Computed values

* Si2N2O (Cmc21), Ti on Si's site, charge -1, spin 1/2, about C1 symmetry, nucleus: N with 2 Si at 1.67 Å and 1 Ti at 1.97 Å, 1.97 Å from the atom with the most spin: r²SCAN on HSE06 geometries (remark: in a test radical the isotropic part was over 25% off the all-electron value) isotropic part of the nitrogen-14 hyperfine tensor -3.88 MHz, ¹⁴N dipolar HFCC A_dip (A∥ = A_iso + 2A_dip) 0.96 MHz
* wurtzite GaN (P63mc), vacancy of Ga next to a vacancy of N, charge -1, spin 1/2, about C1 symmetry, nucleus: N with 4 Ga at 1.95 to 1.96 Å, 2.98 Å from the atom with the most spin: r²SCAN on HSE06 geometries (remark: in a test radical the isotropic part was over 25% off the all-electron value) isotropic part of the nitrogen-14 hyperfine tensor 5.06 MHz, ¹⁴N dipolar HFCC A_dip (A∥ = A_iso + 2A_dip) 2.26 MHz
* β-Si3N4, nitrogen–silicon divacancy, charge 0, spin 1/2, on the N site with 3 Si at a mean 1.73 Å, about Cs symmetry, nucleus: N with 2 Si at 1.62 to 1.63 Å, 3.06 Å from the atom with the most spin, mean of 2 alike: PBEsol on HSE06 geometries isotropic part of the nitrogen-14 hyperfine tensor 8.57 MHz, ¹⁴N dipolar HFCC A_dip (A∥ = A_iso + 2A_dip) 5.21 MHz, e²Qq/h (¹⁴N) -1.03 MHz, spin density integrated over the atom's Voronoi cell 0.112 electrons
* wurtzite AlN, native Al interstitial, charge +2, spin 1/2, about C3v symmetry, nucleus: N with 5 Al at 1.83 to 2.21 Å, 1.83 Å from the atom with the most spin, mean of 3 alike: hybrid DFT (HSE06) (remark: this charge is never the stable one) isotropic part of the nitrogen-14 hyperfine tensor 16.6 MHz, ¹⁴N dipolar HFCC A_dip (A∥ = A_iso + 2A_dip) 1.61 MHz, e²Qq/h (¹⁴N) -0.09 MHz, spin density integrated over the atom's Voronoi cell 0.034 electrons, s-orbital spin population in the atom's PAW sphere 0.005 electrons, site-projected net spin of p character (PAW sphere) 0.018 electrons
* zinc-blende GaAs (F-43m), N on As's site next to a vacancy of Ga, charge -2, spin 1/2, about C1 symmetry, nucleus: N with 3 Ga at 1.92 Å, part of the defect, 4.27 Å from the atom with the most spin: DD-PBE0 on HSE06 geometries isotropic part of the nitrogen-14 hyperfine tensor 0.03 MHz, ¹⁴N dipolar HFCC A_dip (A∥ = A_iso + 2A_dip) 0.17 MHz, e²Qq/h (¹⁴N) -3.50 MHz, spin density integrated over the atom's Voronoi cell 0.003 electrons
* α-quartz SiO2, complex of an Al-on-Si substitution and a N-on-O substitution, charge +1, spin 1/2, about C1 symmetry, nucleus: N with 1 O at 1.34 Å, 1 Si at 1.82 Å and 1 Al at 1.92 Å, part of the defect and with the most spin: hybrid DFT (HSE06) isotropic part of the nitrogen-14 hyperfine tensor 35.4 MHz, ¹⁴N dipolar HFCC A_dip (A∥ = A_iso + 2A_dip) 35.4 MHz, spin density integrated over the atom's Voronoi cell 0.666 electrons, s-orbital spin population in the atom's PAW sphere 0.021 electrons, site-projected net spin of p character (PAW sphere) 0.443 electrons